DFT results

sodium molybdate (space group C2/m) by r2SCAN -> magnetic moment 0.00 μB/atom
MoSe2: monolayer MoSe2 with 3 O and 1 H added, and 1 Se removed, structure e34bfa by our DFT code (PBEsol) -> energy difference ΔE with respect to the starting configuration -3.96 eV
Ca$_{2}$Ir$_{3}$Si (space group R-3m) by r2SCAN -> V/N 17.2 Å³ per atom
NbSSe (space group P6$_{3}$/mmc) by PBE -> ΔE$_{f}$ -0.96 eV atom⁻¹
CsI$_{5}$Sn$_{2}$ (space group I4/mcm), Te atom occupying an I lattice site (TeI) by r2SCAN+rVV10, against HSE06's band edges -> E$_{A}$ − E$_{V}$ 0.87 eV, trap depth of the deepest defect level, relative to the nearest band edge 0.87 eV
BrLaTe (space group Pmmn), (001)-oriented surface by r2SCAN+D4 -> surface energy γ 0.08 J/m^2
ClI$_{3}$Pt$_{2}$ (space group P2$_{1}$) by r2SCAN -> crystal density 6.75 g/cm3, energy above the convex hull of competing phases 17 meV/atom, energy of cohesion 3.02 eV atom⁻¹
Si: the Si(001) surface with 3 P and 3 H added, and 2 Si removed, structure 668bdb by our DFT code (PBEsol) -> energy difference ΔE with respect to the starting configuration -2.33 eV
Cl$_{9}$Er$_{2}$Na$_{3}$ (space group R32) by r2SCAN -> V/N 27.3 Å³ per atom
Cl$_{2}$S$_{2}$Zr (space group P-1) by HSE06+D3 -> ΔE$_{f}$ -1.59 eV atom⁻¹
Ge$_{2}$HfZr (space group P2$_{1}$/m), (001)-oriented surface by learned potential, on a structure that it relaxed and DFT didn't -> H adsorption energy from a machine-learned potential (geometry optimized with that potential, not DFT) 0.03 eV, N adsorption energy from a machine-learned potential (geometry optimized with that potential, not DFT) -0.56 eV, E$_{ads}$(H) − E$_{ads}$(N) from an MLIP (MLIP-relaxed structure, no DFT relaxation) 0.59 eV
SiMe3(N1CCCCC1), 200 °C by our DFT code (PBE-D3) -> transition-state energy on oxide 0.20 eV, reaction energy on oxide -0.69 eV
Zn-doped (10^20.5 cm⁻³) CuAlS$_{2}$ alloyed with 10% CuGaS$_{2}$ and grown at 950 °C with an anion share of 1 and a Cu share of 1 by VASP (PBEsol with hybrid band edges) -> log10 of the solid solubility limit in atoms/cm³ 21.09, dopant supersaturation -0.149 eV
AuPd (space group Pmma), (100)-oriented surface by r2SCAN -> work function Φ 5.29 eV
GaAs containing 10^16.6 Mg atoms/cm³, grown at 700 °C and anion richness 0.5 (0 = anion-poor, 1 = anion-rich) by VASP (PBEsol with hybrid band edges) -> log₁₀ of the hole density in cm⁻³ 16.59, thermal ionisation energy of the acceptor 0.0203 eV, log10 of the compensating charge concentration in cm⁻³ 13.08, log10 of the solid solubility limit in atoms/cm³ 18.31, dopant supersaturation -0.653 eV
RbInO (space group C2/m), (001) surface by r2SCAN+rVV10 -> ionisation potential from a semi-local functional 1.98 eV, χ (semilocal DFT) 1.09 eV